Formula & System & Functional & Remark & net GPC (Ru, 100 °C) [atoms/nm²] & net GPC (Ru, 200 °C) [atoms/nm²] \\
\hline
two-step Ru(C$_{6}$H$_{6}$)(1,3-CHD) → H$_{2}$ dosing sequence for thermal atomic layer deposition of Ru on the (10$\bar{1}$5) face of Ru & doses: 10 Pa for 2 s then 100 Pa for 10 s, with 5 s purges, chd: 1,3-cyclohexadiene & a mean-field microkinetic model on RPBE//rev-vdW-DF2 (worse than guessing on published processes) & this model missed its lab check; every site acts as a step edge in the model; the precursor already loosens a ligand as it lands; the model has no sink for the precursor's carbon, so any that stays limits growth; self-limited growth; not yet steady & 0.48 & 0.96 \\